Computed values

Calculations on MoTe₂(0001) [P6₃/mmc] on ZnV₂O₆(201) [C2/m] with r2SCAN+rVV10 yield a work of separation of 0.297 J/m^2, a minimum distance across the interface d_min of 3.02 Å and an interface dipole of -1.24 eV. With r2SCAN+rVV10, we obtain for BN(0001) [P6₃/mmc] on MgBr₂(0001) [P3̄m1] a work of separation of 0.257 J/m^2, a minimum distance across the interface d_min of 3.49 Å and an interface dipole of -0.0665 eV. Calculations on F-43m ZnS(110) on R-3c Ga2O3(01-12) with r2SCAN+rVV10 yield a work of separation of 0.544 J/m^2, a minimum distance across the interface d_min of 2.00 Å and an interface dipole of 0.606 eV. With r2SCAN+rVV10, we obtain for PbTiO₃(100) [Pm3̄m] on SrWO₄(001) [I4₁/a] a work of separation of 1.19 J/m^2, a minimum distance across the interface d_min of 2.21 Å and an interface dipole of 0.901 eV. Calculations on P63/mmc MoTe2(0001) on P-3m1 CaMg2N2(0001) with r2SCAN+rVV10 yield a work of separation of 0.571 J/m^2, a minimum distance across the interface d_min of 3.04 Å and an interface dipole of 0.789 eV. Calculations on MoS₂(0001) [R3m] on Y₆WO₁₂(112̄0) [R3̄] with r2SCAN+rVV10 yield a work of separation of 0.458 J/m^2, a minimum distance across the interface d_min of 2.94 Å and an interface dipole of 0.559 eV. Calculations on KCl(100) [Fm3̄m] on CsF(100) [Fm3̄m], coincidence cell 2 with r2SCAN+rVV10 yield a work of separation of 0.181 J/m^2, a minimum distance across the interface d_min of 2.81 Å and an interface dipole of 0.677 eV. Calculations on Fm-3m LiF(100) on Pnnm PtO2(110) with r2SCAN+rVV10 yield a work of separation of 1.05 J/m^2, a minimum distance across the interface d_min of 1.95 Å and an interface dipole of -2.43 eV.